First-principles data

NiPtSn2 in P-3m1, No. 164 by DFT-HSE06 -> average volume per atom 18.5 Å³/atom
KBe4Sb3 in P4/mmm by DFT-HSE06 -> calculated band gap 0.34 eV
Pb3Sn2S2Se3 in R3m, No. 160, -1.5% equibiaxial strain in (11-20), other strain components zero by SevenNet-0 (machine-learned potential) -> elastic strain energy 4.147 meV/atom, mean in-plane normal stress in the tension-positive convention -1.719 GPa
TiAgSn in P63/mmc, No. 194 by DFT-r2SCAN -> formation enthalpy -0.07 eV atom⁻¹
ZrPb in Cmcm, No. 63 by DFT-r2SCAN (remark: without LO-TO splitting) -> highest phonon wavenumber at q = 0 (without LO–TO splitting) 183 1/cm
GdLiO2 in R-3m by DFT-PBEsol -> net spin moment 1.75 μB per atom
LuZrN2 in R-3m, No. 166 by MACE-MPA-0 (machine-learned potential) -> average volume per atom 12.6 Å³/atom
MoSi5C6 in P3m1, No. 156 by DFT-r2SCAN -> unit-cell parameter a 3.090 Å, unit cell dimension c 15.61 Å, theoretical density 3.968 g/cm³, average nearest-neighbor distance ⟨dNN⟩ 1.897 Å
GaMoO4F in P4/nmm, No. 129, under an applied pressure of 12 GPa by DFT-HSE06 -> unit-cell parameter a 6.617 Å, unit cell dimension c 3.827 Å, theoretical density 4.928 g/cm³, average nearest-neighbor distance ⟨dNN⟩ 1.779 Å, shortest Mo nearest-neighbour distance 1.735 Å, maximum first-shell bond length around molybdenum 1.735 Å
Ba2La2O2S3 in C2/m, No. 12, same cell size and shape as Sr2La2O2S3 by DFT-r2SCAN -> lowest q = 0 optical phonon frequency ν_opt (minus sign if imaginary) 70.19 1/cm, direction-averaged optical dielectric constant 4.570, n∞ (orientational average) 2.138
Cu3SbTe2S2 in Cmm2 by optPBE-vdW -> density of states within about 0.4 eV of the Fermi energy 0.571 states/eV per atom, ΔE_mix vs. P-43m Cu3SbS4 and P-43m Cu3SbTe4 34.60 meV/atom
Sr2RuN2 in I4/mmm, No. 139 by DFT-r2SCAN -> formation enthalpy -0.65 eV atom⁻¹
SrPdAl3 in I4mm, No. 107 by DFT-r2SCAN -> density of states within about 0.2 eV of the Fermi energy 0.416 states/eV per atom, polarization-averaged intraband plasma energy 5.487 eV, unscreened plasma energy in the basal plane 5.507 eV, c-axis unscreened plasma energy 5.447 eV, bulk resistivity × MFP, directional mean 12.97 10⁻¹⁶ Ω m², basal-plane ρλ 12.35 10⁻¹⁶ Ω m²
Bi2AsSeS in C2/m, No. 12 by r2SCAN+D4 (remark: doubtful: it includes the strain energy of another functional's geometry) -> ΔE_mix vs. C2/m Bi2AsS2 and C2/m Bi2AsSe2 -0.807 meV/atom
GaAl4N5 in R3m by DFT-PBEsol -> effective mass of electrons 0.38 mₑ
PtAuBi3 in P21/m, No. 11 by PET-OMat-S (machine-learned potential) -> lowest q = 0 optical phonon frequency ν_opt (minus sign if imaginary) 26.42 1/cm
spinel CdIn2O4 in Fd-3m, -1% uniaxial strain along [001] by DFT-PBEsol -> elastic strain energy 0.355 meV/atom, axial stress under uniaxial loading (tensile positive) -0.812 GPa
RbLiI2 in Immm by DFT-r2SCAN -> highest Gamma-point phonon wavenumber of the calculated cell 323.7 1/cm
Fe5W3 in R32, No. 155 by DFT-PBEsol -> lowest q = 0 optical phonon frequency ν_opt (minus sign if imaginary) 103.8 1/cm
ZrS2 in P21/c, No. 14 by GFN1-xTB (tight binding) -> average volume per atom 21.1 Å³/atom
Rb2K2BeAsP in R3m, No. 160 by DFT (LDA) -> effective mass of electrons 0.26 mₑ
Cu3Al in I4/mmm, No. 139 by DFT-PBEsol -> phonon-limited basal-plane resistivity at 300 K 4.300 μΩ-cm, c-axis resistivity due to electron-phonon scattering at 300 K 4.896 μΩ-cm, electron-phonon coupling constant λ 0.278, 300 K electron mean free path 17.36 nm
A15 Nb3Sn in Pm-3n, No. 223, uniaxial [111] strain of +2%, laterally clamped by DFT-r2SCAN -> lowest q = 0 optical phonon frequency ν_opt (minus sign if imaginary) 72.80 1/cm
Na2BaSiSe4 in I-42m, No. 121 by DFT-PBEsol -> formation enthalpy -1.16 eV atom⁻¹